Computed values

| crystal | space group | system | theory | DOS within ~0.4 eV of E_F [states/eV per atom] |
|---|---|---|---|---|
| Nb2 Ni1 Ru1 | #47 | 3/3 superlattice | LDA | 1.026 |
| VRh | Cmmm | - | PBEsol | 0.908 |